DFT results

At the HSE06 on r²SCAN+rVV10 geometries level, R3c LiNbO₃ with a 180° domain wall on (11-20) (Y wall, (0001) biaxial strain ε = -2%) (remark: not checked against measurements) shows a DW energy of 186.6 mJ/m².